r2SCAN gives ScSbSe (P4/nmm) a mean density of states in a window of roughly ±0.2 eV centred on E$_{F}$ of 0.408 states/eV per atom. PBE0-1/3 gives ordered Cs$_{0.5}$Rb$_{1.5}$TlAgTe$_{2}$ (Pm) a bulk modulus B of 17 GPa. PET-MAD-S 1.6 (machine-learned potential) predicts that NbW$_{2}$MoB$_{4}$ (Amm2) has a bulk modulus B of 257 GPa. HSE06 predicts that FrLaO2 (P63/mmc) has a bulk modulus B of 70 GPa. r2SCAN predicts that VMnSi$_{2}$ (F$\bar{4}$3m) (remark: doubtful) has a lowest zone-centre optic mode frequency (negative when imaginary) of 95.01 1/cm. mBEEF gives dicobalt nitride (Co$_{2}$N) (Pnnm) a mean density of states in a window of roughly ±0.2 eV centred on E$_{F}$ of 0.720 states/eV per atom. r2SCAN predicts that Pt2CuAu (I4/mmm) (on the lattice of Pt2CuZn) has a mean density of states in a window of roughly ±0.2 eV centred on E$_{F}$ of 0.938 states/eV per atom, an average Fermi velocity of 3.656 10⁵ m/s, an unscreened plasma energy averaged over polarisation directions of 6.438 eV, an in-plane Drude plasma frequency of 6.276 eV, an intraband plasma frequency ω$_{p}$ (E ∥ c) of 6.749 eV and a bulk resistivity × MFP, directional mean of 7.357 10⁻¹⁶ Ω m². M06-SX gives AgSn$_{2}$Br$_{5}$ (C2/c) a calculated E$_{gap}$ of 3.37 eV.